DFT results

* Cu (Fm-3m), Mo-F pair (Mo on Cu's site and F on Cu's site), 108-site supercell, 4.14 Å apart, on lattice sites 3.57 Å apart, sharing no host neighbours: RPBE on rescaled r2SCAN geometries (remark: the same calculation in r2SCAN missed its lab check on indium's pairs in Cu and Ag) E_bind (> 0 attractive, < 0 repulsive) -0.025 eV